Calculated properties

## low-density amorphous SiO2, one Ar atom, at one cell's bottleneck, in a ring of 10 Si and 10 O atoms, centred 2.87 Å from the nearest atom of the undisturbed glass, closest contact Ar to O 2.97 Å
rev-vdW-DF2 on r2SCAN+rVV10 geometries results
remark: not checked against measurements; the glass is a bond-switching model; the top is approximate, as no saddle converged
permeation barrier (highest point on the lowest-barrier path through the glass, relative to the free gas): 0.00 eV
diffusion activation energy ED (maximum along the most favourable pathway through the glass, measured from the most stable site): 0.22 eV

## a-SiOₓ (x = 1.75, Si40O70 model), one H2O molecule, at one cell's bottleneck, in a ring of 11 Si and 9 O atoms, centred 2.03 Å from the nearest atom of the undisturbed glass, closest contact H to O 1.68 Å
rev-vdW-DF2 on r2SCAN+rVV10 geometries results
remark: not checked against measurements; the glass is a bond-switching model
permeation barrier (highest point on the lowest-barrier path through the glass, relative to the free gas): 0.43 eV
diffusion activation energy ED (maximum along the most favourable pathway through the glass, measured from the most stable site): 0.86 eV

## amorphous Si2N2O, one Kr atom, at one cell's bottleneck, in a ring of 6 Si, 2 N and 4 O atoms, centred 1.98 Å from the nearest atom of the undisturbed glass, closest contact Kr to N 2.44 Å
r2SCAN+rVV10 results
remark: not checked against measurements; a learned potential made the glass
permeation barrier (highest point on the lowest-barrier path through the glass, relative to the free gas): 5.04 eV
diffusion activation energy ED (maximum along the most favourable pathway through the glass, measured from the most stable site): 5.36 eV
zero-point energy (ZPE) correction to the energy barrier for permeation: 0.03 eV

## hydrogenated amorphous silicon carbide (SiC:H) with 42% H (modelled as Si40C44H60), one He atom, at one cell's bottleneck, in a ring of 9 Si and 9 C atoms, centred 1.66 Å from the nearest atom of the undisturbed glass, closest contact He to H 1.94 Å
r2SCAN on r2SCAN+rVV10 geometries results
remark: not checked against measurements; the glass is a bond-switching model
permeation barrier (highest point on the lowest-barrier path through the glass, relative to the free gas): 0.62 eV
diffusion activation energy ED (maximum along the most favourable pathway through the glass, measured from the most stable site): 0.62 eV

## Si30C10O55H30 supercell representing OSG (SiCOH) with 1 terminal methyl per 3 Si, one triplet O2 molecule, at one cell's bottleneck, in a ring of 11 Si and 11 O atoms, centred 1.31 Å from the nearest atom of the undisturbed glass, closest contact O to H 2.35 Å
rev-vdW-DF2 on r2SCAN+rVV10 geometries results
remark: not checked against measurements; the glass is a bond-switching model; the search can miss sites where the gas takes an electron or reacts
permeation barrier (highest point on the lowest-barrier path through the glass, relative to the free gas): 0.49 eV
diffusion activation energy ED (maximum along the most favourable pathway through the glass, measured from the most stable site): 0.71 eV

## low-k organosilicate glass (SiCOH) with a 1:1 CH3:Si ratio (Si22C22O33H66 supercell), one H2 molecule, at one cell's bottleneck, centred 1.28 Å from the nearest atom of the undisturbed glass, closest contact H to H 2.20 Å
rev-vdW-DF2 on r2SCAN+rVV10 geometries results
remark: not checked against measurements; the glass is a bond-switching model
permeation barrier (highest point on the lowest-barrier path through the glass, relative to the free gas): 0.22 eV
diffusion activation energy ED (maximum along the most favourable pathway through the glass, measured from the most stable site): 0.34 eV

## amorphous SiO2 with one OH group to six Si (modelled as Si36O75H6), one Ne atom, at one cell's bottleneck, in a ring of 13 Si and 13 O atoms, centred 1.86 Å from the nearest atom of the undisturbed glass, closest contact Ne to H 2.26 Å
rev-vdW-DF2 on r2SCAN+rVV10 geometries results
remark: not checked against measurements; the glass is a bond-switching model; the top is approximate, as no saddle converged
permeation barrier (highest point on the lowest-barrier path through the glass, relative to the free gas): 0.48 eV
diffusion activation energy ED (maximum along the most favourable pathway through the glass, measured from the most stable site): 0.59 eV

## non-crystalline SiCN hydrogenated to 39 at.% H (cell formula Si36N22C28H54), one HCl molecule, at one cell's bottleneck, centred 1.8 Å from the nearest atom of the undisturbed glass, closest contact H to H 1.83 Å
r2SCAN+rVV10 results
remark: not checked against measurements; the glass is a bond-switching model; for the intact gas, which may also react with the glass; what the saddle joins is unconfirmed; the top is approximate, as no saddle converged
permeation barrier (highest point on the lowest-barrier path through the glass, relative to the free gas): 0.06 eV
diffusion activation energy ED (maximum along the most favourable pathway through the glass, measured from the most stable site): 0.52 eV
zero-point energy (ZPE) correction to the energy barrier for permeation: 0.05 eV

## organosilicate glass (SiCOH) with CH2 as a quarter of its bridges (modelled as Si32C16O48H32), one He atom, at one cell's bottleneck, in a ring of 8 Si, 2 C and 6 O atoms, centred 2.17 Å from the nearest atom of the undisturbed glass, closest contact He to H 2.20 Å
r2SCAN+rVV10 results
remark: not checked against measurements; the glass is a bond-switching model
permeation barrier (highest point on the lowest-barrier path through the glass, relative to the free gas): 0.20 eV
diffusion activation energy ED (maximum along the most favourable pathway through the glass, measured from the most stable site): 0.23 eV
zero-point energy (ZPE) correction to the energy barrier for permeation: 0.04 eV

## H-free a-SiO_xC_y with 9 at.% C (cell composition Si42C10O64), one H2 molecule, at one cell's bottleneck, in a ring of 9 Si and 9 O atoms, centred 2.41 Å from the nearest atom of the undisturbed glass, closest contact H to O 2.11 Å
r2SCAN+rVV10 results
remark: not checked against measurements; the glass is a bond-switching model
permeation barrier (highest point on the lowest-barrier path through the glass, relative to the free gas): 0.11 eV
diffusion activation energy ED (maximum along the most favourable pathway through the glass, measured from the most stable site): 0.24 eV
zero-point energy (ZPE) correction to the energy barrier for permeation: 0.08 eV

## BPSG (Si28B6P4O75 model, Si:B:P = 14:3:2), one Kr atom, at one cell's bottleneck, in a ring of 5 Si, 1 B, 1 P and 7 O atoms, centred 2.05 Å from the nearest atom of the undisturbed glass, closest contact Kr to O 2.66 Å
r2SCAN+rVV10 results
remark: not checked against measurements; the glass is a bond-switching model
permeation barrier (highest point on the lowest-barrier path through the glass, relative to the free gas): 1.53 eV
diffusion activation energy ED (maximum along the most favourable pathway through the glass, measured from the most stable site): 1.69 eV
zero-point energy (ZPE) correction to the energy barrier for permeation: 0.02 eV

## amorphous Si40O40N18C10H14 cell representing SiOCN with 11 at.% H, one H2O molecule, at one cell's bottleneck, in a ring of 8 Si, 1 C, 2 N and 5 O atoms, centred 2.09 Å from the nearest atom of the undisturbed glass, closest contact H to O 1.72 Å
r2SCAN on r2SCAN+rVV10 geometries results
remark: not checked against measurements; the glass is a bond-switching model; for the intact gas, which may also react with the glass
permeation barrier (highest point on the lowest-barrier path through the glass, relative to the free gas): 0.02 eV
diffusion activation energy ED (maximum along the most favourable pathway through the glass, measured from the most stable site): 0.53 eV